Computed values

Q: What does r²SCAN give for KSrWNbO$_6$ in F-43m?
A: The volume is 13 Å³/atom.

Q: What does WC give for B2 VMn (+3.6% shear strain between [001] and [110])?
A: The mean Fermi velocity is 4.942 10⁵ m/s, the energy relative to the unstrained cell is 4.718 meV/atom and the shear stress is 3.555 GPa.

Q: What does PBEsol+D3(BJ) give for wurtzite ZnS in P6$_3$mc?
A: The computed smallest direct gap is 1.925 eV.
Experimentally, it has a band gap of 3.91 eV (2H, 2 K, gap at Gamma).

Q: What does GGA-PBEsol give for Ru7Ni3 in Amm2 (+0.8% biaxial strain in the (100) plane)?
A: The density of states within about 0.2 eV of the Fermi level is 1.183 states/eV per atom.

Q: What does GGA-PBE give for Sc$_3$InO$_6$ in R3?
A: The density is 4.670 g/cm³, the mean distance to the nearest neighbour is 2.087 Å, the lattice constant a is 5.418 Å, the lattice constant c is 14.51 Å and the mean distance from the Sc site to its 6 nearest neighbours is 2.148 Å.

Q: What does GGA-PBE give for Nb$_3$W$_3$C$_5$ in Cm (+1.6% biaxial strain in the (001) plane)?
A: The density of states within about 0.4 eV of the Fermi level is 0.408 states/eV per atom, the energy relative to the unstrained cell is 7.594 meV/atom and the mean in-plane stress, positive in tension is 6.933 GPa.

Q: What does SevenNet-l3i5 (machine-learned potential) give for BiVO4 in Cmmm?
A: The bulk modulus is 149 GPa.
Measurements on BiVO4 (C2/c) find a bulk modulus of 150 GPa.

Q: What does r²SCAN give for InAgB$_2$C$_2$ in P-3m1?
A: The computed band gap is 0.0 eV.

Task: estimate the GFN1-xTB (tight binding) result for h-BN in P6$_3$/mmc (+1% biaxial strain in the (0001) plane).
Answer: energy relative to the unstrained cell 6.026 meV/atom and mean in-plane stress, positive in tension 10.27 GPa

Task: estimate the GGA-PBEsol result for AlCo in R-3m.
Answer: density of states within about 0.2 eV of the Fermi level 0.898 states/eV per atom, mean Fermi velocity 3.481 10⁵ m/s, spin polarisation near the Fermi level -24.77 %, largest spin moment on one atom 0.620 μB, Drude plasma energy (mean over directions) 5.659 eV and Drude plasma energy (in the basal plane) 4.869 eV

Q: What does GGA-PBE give for LaAuCdCu in F-43m (at 6 GPa)?
A: The density of states within about 0.2 eV of the Fermi level is 0.846 states/eV per atom and the mean Fermi velocity is 4.653 10⁵ m/s.

Task: estimate the GGA-PBEsol result for PtCo3SnS2 in R-3m (+1.6% uniaxial strain along [0001], other dimensions held).
Answer: largest spin moment on one atom 0.806 μB, energy relative to the unstrained cell 1.973 meV/atom and uniaxial stress, positive in tension 3.106 GPa

Q: What does GFN1-xTB (tight binding) give for Sn$_5$Ge$_2$Si$_3$ in R3m (+3% uniaxial strain along [0001])?
A: The volume is 28 Å³/atom.

Q: What does MACE-MPA-0 (machine-learned potential) give for CoNi$_2$Cu in P2/m (-1.6% uniaxial strain along [010])?
A: The volume is 11 Å³/atom.

Q: What does LDA (VWN) give for Ga2AlAs3 in P3m1?
A: The mean electron effective mass is 0.04 m_e.

Task: estimate the rSCAN result for LiNbO$_3$ in Pna2$_1$ (+2.4% biaxial strain in the (001) plane) (remark: doubtful: it includes the strain energy of another functional's geometry).
Answer: energy relative to the unstrained cell 8.023 meV/atom